{"compound": "GaN", "system": "Sc–vacancy defect pair (Sc_Ga–v_N), charge +2, spin 1/2, about Cs symmetry, nucleus: Ga with 4 N at 1.93 to 2.04 Å, 5.13 Å from the atom with the most spin", "method": "r²SCAN on HSE06 geometries", "⁶⁹Ga quadrupolar coupling constant CQ [MHz]": 24.1, "integrated spin magnetization in the atom's Voronoi volume [electrons]": 0.004}